Computed values

When MgAl2SiO6 in C2/m, #12 is calculated with r2SCAN meta-GGA, the E_form is -3.10 eV/atom.
When LiFe4N4 in P-4 is calculated with r2SCAN meta-GGA, the volumetric mass density is 5.13 g/cm^3, the formation energy with respect to competing phases is 86 meV atom⁻¹, the cohesion energy is 4.53 eV/atom and the Fermi-level density of states is 0.56 per eV per atom.